Calculated properties

compound & symmetry & theory & remark & result \\
\hline
orthorhombic W$_{3}$Nb & Ama2 & TPSS & doubtful: it includes the strain energy of another functional's geometry & ΔE$_{f}$ 0.08 eV per atom \\
orthorhombic ScPO$_{4}$ (scandium phosphate) & Cmmm & AK13 & - & hole effective mass (harmonic mean over directions) 2.368 m₀ \\
monoclinic Th$_{4}$N$_{4}$Cl$_{3}$F & Cm & r2SCAN+SOC & doubtful: it includes the strain energy of another functional's geometry & formation energy referenced to the R$\bar{3}$m phases of ThNF and ThNCl 22.18 meV/atom \\
tetragonal La$_{2}$CuGeAl$_{6}$ & P4mm & PET-OMat-S (machine-learned potential) & - & bulk modulus B$_{0}$ 74 GPa \\